First-principles data

formula & system & method & remark & activation energy for migration of the Re–vacancy pair on Mo sites along [010] [eV] & activation energy for migration of the Re–vacancy pair on Mo sites along [-100] [eV] & E$_m$^[010] (Re interstitial/interstitialcy) [eV] & E$_m$^[-100] (Re interstitial/interstitialcy) [eV] \\
\hline
Re diffusion along the coincidence interface of Mo(001) with TiN(001) & matched at 8:9 surface cells, rotated by 45°, TiN strained by -0.7% and -0.7% & RPBE & the same calculation in r2SCAN missed its lab check; an idealized interface & 2.20 & 2.20 & 2.20 & 2.20 \\